Computed values

- Mg4IrPtAl2 [P-6m2], Zn substituting for Pt, 1 in 4: OFR2 (remark: doubtful: it includes the strain energy of another functional's geometry) substitutional energy 2.2 eV
- SrLaFeSnO₆ [Pc], Al-on-Sn substitution (AlSn), on 1 of 4 sublattice sites: DFT (PBEsol) (remark: not the ground state) substitutional energy -2.8 eV
- Ru2B3 [P63/mmc], Au substituting for Ru, 1 in 16: r²SCAN+SOC (remark: doubtful: it includes the strain energy of another functional's geometry) substitutional energy 4.1 eV
- Ru5Rh2Al7 [P2/m], Cu substituting for Ru (site 2 of 3), 1 in 10: AM05 (remark: doubtful: it includes the strain energy of another functional's geometry) substitutional energy 0.2 eV
- Nb₃Si₂ [P4/mbm], Sr-on-Nb substitution (SrNb) (6-fold site), on 1 of 18 sublattice sites: hybrid DFT (HSE06) substitutional energy 3.6 eV
- Zr₄WZn₃ [P4/mmm], Ag-on-Zn substitution (AgZn) (next to 1 W, 5 Zn and 8 Zr), on 1 of 12 sublattice sites: optPBE-vdW (remark: doubtful: it includes the strain energy of another functional's geometry) substitutional energy 0.6 eV
- La₂MoO₅ [I4/m], Nb-on-Mo substitution (NbMo), on 1 of 4 sublattice sites: hybrid DFT (HSE06) (remark: doubtful) substitutional energy -1.6 eV
- ScOF [Pnma], S-on-O substitution (SO), on 1 of 16 sublattice sites: TM (remark: doubtful: it includes the strain energy of another functional's geometry) substitutional energy 4.6 eV
- In5P2AsSb2 [Cm], Se substituting for P, 1 in 6: MACE-MPA-0 (machine-learned potential) substitutional energy -0.4 eV
- MnAl [Pm3̄m], Au-on-Mn substitution (AuMn), on 1 of 16 sublattice sites: DFT (PBEsol) substitutional energy -0.1 eV
- Ba₂MgRuO₆ [Fm3̄m], Os-on-Ru substitution (OsRu), on 1 of 4 sublattice sites: hybrid DFT (HSE06) (remark: not the ground state) substitutional energy -2.6 eV
- SnGe6S3Te4 [Cm], I substituting for S (next to 3 Ge), 1 in 6: vdW-DF2 (remark: doubtful: it includes the strain energy of another functional's geometry) substitutional energy 0.9 eV